Simulation summary

We ran hybrid DFT (HSE06) on Li4Al2Ga2Te5Se3 (space group P1) (remark: doubtful: it includes the strain energy of another functional's geometry) and found that its energy of mixing from Li2AlGaTe4 and Li2AlGaSe4 in the Pc structure is 8.704 meV/atom.
We ran PBE0 on ordered LiAl0.5Ga0.5Te0.5Se1.5 (space group P1) (remark: doubtful: it includes the strain energy of another functional's geometry) and found that its energy of mixing from Li2AlGaTe4 and Li2AlGaSe4 in the Pc structure is 10.43 meV/atom.